First-principles data

r²SCAN run on a-InGaZnO4 at a low density of 5.53 g/cm³, Ga atom (bonded to 4 O; 3.41 Å from the defect) at interstitial H (charge -1; as a hydroxyl; nearest metals In at 2.6 Å, Ga at 2.6 Å, Ga at 3.1 Å, In at 3.3 Å and Ga at 3.4 Å) (remark: such values missed their lab check; a learned potential made the glass; metals trap two of the electrons, and in HSE06 such forms are almost never as stable as charge +1) finished: ⁷¹Ga quadrupole coupling constant (C_Q) = 15.9 MHz, electric-field-gradient (EFG) asymmetry η = 0.47